AlMe2(OiPr) adsorbed on TiN(111), with a full layer of O in the places of the next N (molecular adsorption, coverage 1.08 nm⁻²) was studied in rev-vdW-DF2 (remark: an idealized termination; a bond of the surface opens), where its closest bonding distance of adsorbate O to surface Ti equals 1.95 Å.
acetone adsorbed on bare C54-TiSi2(001) (molecular adsorption, coverage 0.64 nm⁻²) was studied in rev-vdW-DF2 (remark: the thin slab distorts; the surface is metastable, as it has a lower form), where its closest bonding distance of adsorbate O to surface Ti equals 2.21 Å.